Calculated properties

formula, symmetry, case, theory, result
LaNb2Al4, #139, "(100) slab, 3.5 Å film", DFT (r2SCAN), mean NN distance 2.678 Å; vertical distance between the film's topmost and bottommost nuclei 2.665 Å; minimum atomic pair distance r_min 2.373 Å
In2GaTe3, #139, -, MACE-MPA-0 (machine-learned potential), E_f -0.29 eV per atom
CaRuIrSi2, #119, "neutral Si-on-Ru antisite, 25-atom cell", DFT-LDA, density of states within about 0.4 eV of the Fermi energy 0.425 states/eV per atom
CsZnInCl6, P312, "(11-20) surface, 9.7 Å film", DFT (r2SCAN), calculated lowest direct bandgap 4.007 eV
Zr5TiC6, #12, -, hybrid DFT (HSE06), calculated E_gap 0.00 eV
MnPdS2, #166, "(11-20) slab, 6.2 Å film", vdW-DF2, WF 4.97 eV
Ti2MoSb, #123, "Zr-for-Ti substitution, 1 in 16", AM05, density of states within about 0.4 eV of the Fermi energy 0.736 states/eV per atom
CaAg2, #74, "Hf-for-Ca substitution, 1 in 8", hybrid DFT (HSE06), density of states within about 0.4 eV of the Fermi energy 0.435 states/eV per atom
MgLaZnIn2, I-4m2, "Ag substituting for In, 1 in 10", DFT (r2SCAN), substitution energy E_sub 0.50 eV
TiPd7Cu4, #164, "(10-10) slab, 3.7 Å film", PBEsol+DMFT, largest long-lived d-shell local moment in the paramagnetic state 0.389 μ_B; max. instantaneous d moment 1.546 μ_B; quasiparticle mass enhancement 1/Z 1.161
Sc5AgSe8, #119, "Al-for-Sc substitution (4-fold site), 1 in 10", DFT (r2SCAN), substitution energy E_sub 1.94 eV
Pb2CdSnSe4, #10, "Al-for-Cd substitution, 1 in 4", DFT (r2SCAN), a-axis length 7.407 Å; lattice constant b 4.213 Å; lattice parameter c 7.409 Å; ⟨d⟩ from the doped site to its 6 NNs 2.720 Å; relative variation of the volume per atom 0.166 %